When orthorhombic perovskite ScAlO3 (ion: H, by: interstitial, directions: 1) is calculated with r2SCAN (on a learned potential's structures, which DFT didn't relax again where its forces were small, with any size correction from that potential's own relaxations), the migration barrier for interstitial H is 0.54 eV.

When Sr3CaTiO6 in R-3c (ion: H, by: interstitial, directions: 1) is calculated with r2SCAN (on a learned potential's structures, which DFT didn't relax again where its forces were small, with any size correction from that potential's own relaxations), the migration barrier for interstitial H is 0.40 eV.

When cubic perovskite BaSnO3 (ion: H, by: interstitial, directions: 1) is calculated with r2SCAN (on a learned potential's structures, which DFT didn't relax again where its forces were small, with any size correction from that potential's own relaxations), the migration barrier for interstitial H is 0.40 eV.

We ran r2SCAN (on a learned potential's structures, which DFT didn't relax again where its forces were small, with any size correction from that potential's own relaxations) on the sodium strontium niobium oxide NaSr3NbO6 in R-3c (ion: H, by: interstitial, directions: 1) and found that its migration barrier for interstitial H is 0.55 eV.

We ran r2SCAN (on a learned potential's structures, which DFT didn't relax again where its forces were small, with any size correction from that potential's own relaxations) on anti-NiAs-type RhB (ion: H, by: interstitial, directions: 1) and found that its migration barrier for interstitial H is 0.27 eV.